Calculated properties

crystal, space group, case, theory, remark, result
bcc W(100) after random deposition of 16.2 O atoms/nm² and subsequent annealing, -, "averaged over 2 configurations, surface cell area 161 Å²", LAK + Boltzmann transport, the same calculation in r2SCAN missed its lab check; the bare face reconstructs in this cell, "drift-momentum loss fraction 1 − p on electron scattering (specular = 0) 0.745; surface-scattering contribution to the resistivity–thickness product per surface, thick-film limit 17.07 μΩ cm nm"
"Si(100)-(2×1), with one H on each dimer atom, then modified (added HF: 1.7 per nm²)", -, "recoil ejection of SiF2 from the surface, kick along the outward normal to the group SiF2 as a whole, which has 2 Si-Si bonds to the surface and whose Si lies 1.38 Å below the highest atom, 1.18 nm² cell at 0 K", r2SCAN molecular dynamics, this method missed its lab check on differences between elements' cohesive energies; the threshold for a recoil of one of its atoms alone could be quite different, recoil energy at the ejection threshold 5.71 eV; ratio of threshold recoil energy to frozen-atom removal energy 1.56
"NH2/NH-terminated β-Si3N4(0001) (6.0 NH2 nm⁻², 6.0 NH nm⁻²)", -, "band of the scissor of NH2 bonded to Si (6 modes per cell) at the reacting site after the step N-MoF5* + N2H4 → N-MoF4(NHNH2)* + HF (earlier: MoF6 binds at N-H and loses F as HF; one surface proton had also moved), A_cell = 1.5 nm²", r2SCAN+rVV10, such values missed their lab check in r2SCAN+rVV10; the product may have lower forms, harmonic band position averaged over modes with intensities as weights 1572 cm^-1; harmonic frequency ω of the deuterated analog (D for H) 1177 cm^-1
wurtzite AlN, P63mc, "Zr on Al's site, neutral, 1 unpaired electron, 1e20 defects/cm³, averaged over directions", r2SCAN + T-matrix and Boltzmann transport, this method missed its lab check; leaves out scattering by the defect's spin or reorientation; the change in the bonds probably reaches beyond the atoms calculated; the force constants are rough, LTC at 300 K with a 20 nm boundary MFP 26.8 W/(m·K); LTC at 300 K with a 100 nm boundary MFP 50.6 W/(m·K); LTC at 300 K with a 1000 nm boundary MFP 69.6 W/(m·K)
bimolecular gas-phase abstraction step SiCl3 + NbBr5 → SiBrCl3 + NbBr4, -, -, ωB97M-V//ωB97X-D3(BJ), this method missed its lab check on transition metals' reaction enthalpies, ΔH_r(T = 298 K) -204.6 kJ/mol; free enthalpy of reaction Δ_rG at 100 °C and 1 bar -206.4 kJ/mol; free enthalpy of reaction Δ_rG at 200 °C and 1 bar -206.5 kJ/mol; free enthalpy of reaction Δ_rG at 300 °C and 1 bar -206.5 kJ/mol; free enthalpy of reaction Δ_rG at 400 °C and 1 bar -206.4 kJ/mol
gas-phase silylation CoCp(CO)2 + SiH4 → Co(SiH3)(CO)2 + CpH, -, -, ωB97X-D3(BJ), a ground state's spin is unsure, Co-Si bond length in the first product (bond formed by the reaction) 2.38 angstrom; Mayer bond index for the Co-Si bond formed in the first product 0.85; Co Hirshfeld charge (first product) 0.11 e
a-InGaZnO4 model prepared by cooling at 3 K/ps, -, "In atom (bonded to 5 O; to 4 O without the defect; 3.46 Å from the defect) at an O vacancy holding one H (charge -1; as H on metal; the missing O was bonded to 3 Ga; nearest metals Ga at 1.9 Å, Ga at 2.4 Å, Ga at 2.5 Å, Ga at 2.7 Å and Zn at 3.4 Å)", r2SCAN meta-GGA, "not checked against measurements; a learned potential made the glass; it may ionize in a larger cell; metals trap two of the electrons, and in HSE06 such forms are almost never as stable as charge +1; without the cell's charged background, about 0.2 eV higher per unit of positive charge; with the core hole its sign may differ", In 1s XPS binding energy shift (initial-state approximation) referenced to the mean of all In sites in the defect-free film 0.12 eV; initial-state In 1s core-level shift (CLS) from the same atom's binding energy in the pristine structure -0.55 eV
"[Al(NMe2)3]2 adsorbed on hydroxylated α-Al2O3(0001), with 15.3 bridging OH per nm²", -, "coverage 0.73 per nm², intact", r2SCAN+rVV10, -, "sum of the net atomic Bader charges over the adsorbate 0.01 e; adsorption-induced change in vacuum level, ΔE_vac 0.07 eV"
"CoSi2(111) (bare, Si-Co-Si termination)", -, "surface Co atom (bonded to 7 Si, and to Si of the adsorbate; 0.5 Å below the adsorbate-free surface's top heavy atom; one of 2 alike) beside reacted Si2H6 (split into SiH3 (on Co) and SiH3 (on Co and Si)), adsorbed at an areal density of 0.91/nm²", r2SCAN+rVV10, other products may be lower, distance from Co to its nearest bonded Si neighbour 2.22 angstrom; longest Co–Si bond length 2.41 angstrom; bond length between surface Co and adsorbate Si 2.35 angstrom
removal of one neutral fluorine atom from gaseous MgF(NH2)⁻ to leave Mg(NH2)⁻, -, -, ωB97M-V//ωB97X-D3(BJ), not checked against measurements, D(0 K) 5.34 eV
reaction MoO(acac)2* → Mo(acac)2* + O* on Mo(321), -, acac: acetylacetonate, RPBE//rev-vdW-DF2, -, transition-state energy relative to the adsorbed reactant 0.28 eV
polar Pca2₁ Hf0.5Zr0.5O2 with cation-site fractions of 6.25% In and 6.25% Ta, -, "mechanically free, single SQS configuration Hf14Zr14In2Ta2O64, uniform polarization flip, spacer layers turn polar and polar layers turn into spacers", HSE06 on r2SCAN+rVV10 geometries, "not checked against measurements; may be too low, as this method's own top may lie elsewhere; another path to the same state is lower", switching barrier E_b 37.0 meV per formula unit
the gas-phase dissociative ionization e⁻ + Ti(GeH3)Cl3 → Ti(GeH3)Cl2⁺ (rearranged) + Cl + 2 e⁻, -, -, ωB97M-V//ωB97X-D3(BJ), not checked against measurements; a ground state's spin is unsure, reaction threshold energy from thermochemistry at 0 K 12.01 eV
Si30B8O72 model of borosilicate glass with four B for every 15 Si, -, "reaction B-O + NH3 → B-NH2 + H-O of one molecule with one B-O bond, at one 1.37 Å bond picked for a low product, with the attacked B bonded to 3 O, and the leaving O to 2 B at an angle of 130° to the bond, with the molecule beside it, before it reacts", r2SCAN+rVV10, the glass is a bond-switching model, d(B–O) between the attacked and leaving atoms 1.44 angstrom; distance between the attacked B and the N of the molecule 1.66 angstrom; distance between the N of the molecule and the transferred H 1.02 angstrom; distance between the leaving O and the transferred H 2.76 angstrom
gaseous InCl(NH2)2, -, name: diamidochloroindium, r2SCAN-D4//ωB97X-D3(BJ), not checked against measurements, IE_v 8.97 eV; adiabatic ionisation potential (AIP) 8.71 eV; EA_v 0.25 eV; adiabatic electron affinity (EA_a) 1.25 eV; anion vertical detachment energy 2.19 eV
t-phase Hf0.5Zr0.5O2 (space group P42/nmc) with 6.25 cation% Sn, -, "-2% biaxial strain relative to the polar phase's (001) plane, lowest-energy orientation for this phase, one Hf15Zr15Sn2O64 SQS cell", r2SCAN+rVV10, "not checked against measurements; the tetragonal cell is distorted, and is tetragonal only on average", minimum pseudocubic lattice parameter 4.936 angstrom; intermediate pseudo-cubic cell parameter 5.150 angstrom; largest pseudocubic lattice parameter 5.246 angstrom
"monoclinic HfO2 of space group P21/c doped with Gd (6.25% of cation sites) and Ce (3.12% of cation sites), compensated by vacancies on 1.56% of O sites", -, "0 GPa, Hf29Gd2CeO63 quasirandom supercell, single configuration", r2SCAN+rVV10, -, β angle 98.7 deg; average volume per cation 34.83 Å3
*SiCl2I2 → *SiClI2 + *Cl on NbSi2(10-12) (Si-terminated), -, -, optB88-vdW//rev-vdW-DF2, not checked against measurements, ΔE of reaction with adsorbates at infinite separation -1.35 eV
"amorphous SiO2 after drying, with 1.4 free OH/nm² and exposed, strained Si centers", -, "surface O atom (bonded to H and Si; 0.8 Å below the adsorbate-free surface's top heavy atom) beside reacted hexafluoroacetylacetone (enol) (split into C5HF6O2 (on Si) and H (on O)), adsorbed at an areal density of 0.69/nm²", HSE06 ΔSCF on r2SCAN+rVV10 geometries, "its lab check passed, but had no case like this; one small patch, and a learned potential made the glass; the surface is metastable, as it has a lower form; other products may be lower", "O 1s binding energy (referenced to the vacuum level of the adsorbate-free surface, calibrated to one measured line) 538.26 eV; O 1s chemical shift referenced to the substrate's own O 1s line 0.10 eV"
AlH3I* ⟶ AlH3* + I* at the Al-terminated (110) facet of γ-phase TiAl, -, -, harmonic transition-state theory on rev-vdW-DF2, this method missed its lab check on barriers; a bond is so stretched that an adsorbate may be little more than its pieces, log₁₀ of the forward rate constant k_f (s⁻¹) at 200 °C 7.4; log₁₀ of the forward rate constant k_f (s⁻¹) at 300 °C 8.3; log₁₀ of the forward rate constant k_f (s⁻¹) at 400 °C 9.0
HNEt2 adsorbed on amorphous HfO2 with 6.7 OH per nm², -, "coverage 0.84 per nm², intact", r2SCAN+rVV10, "one small patch, and a learned potential made the glass", shortest adsorbate–surface N–Hf distance 2.47 angstrom; largest adsorption-induced change in C-N bond length 0.026 angstrom; largest adsorption-induced change in C-H bond length -0.010 angstrom
amorphous phase of In-Ga-Zn-O with 5:1:6 cation stoichiometry, -, "O atom (bonded to 1 In and 2 Zn; 3.86 Å from the defect) at an O vacancy holding two H (charge 0; as two H on metals; the missing O was bonded to 3 In; nearest metals In at 2.0 Å, In at 2.4 Å, In at 2.5 Å, In at 2.6 Å and In at 3.1 Å)", LAK on r2SCAN geometries, such values missed their lab check; a learned potential made the glass; includes a lasting rearrangement of the glass, NQCC C_Q for ¹⁷O -2.88 MHz
the reaction 3 Rh(CH2CHCH2)3(g) + 2 Si2H6(g) → Rh3Si4(s) + 9 CH3CHCH2(g) + 3/2 H2(g), -, -, optB88-vdW//rev-vdW-DF2, "this method missed its lab check, putting depositions too far uphill", "reaction energy without zero-point or thermal corrections -11.17 eV; reaction free energy ΔG(T = 200 °C, p_i = 1 bar for each gas) -15.06 eV; reaction free energy ΔG(T = 300 °C, p_i = 1 bar for each gas) -15.95 eV; reaction free energy ΔG(T = 400 °C, p_i = 1 bar for each gas) -16.83 eV"
"initially bare Si0.5Ge0.5(100), with buckled dimers (p(2×2)), after adsorbing 9.8 F per nm²", -, A = 1.23 nm² per surface cell, r2SCAN+rVV10, "a rebuilt layer, which a real surface needn't reach; from a provisional projection; one random arrangement of the alloy", "mean ICOHP before surface modification of the Si–Ge and Si–Si backbonds that stay unbroken (surface Si that binds 1 of the added F atoms) -5.51 eV; avg. ICOHP of intact Si–Ge/Si–Si back bonds, after modification, surface Si with 1 added F -5.44 eV"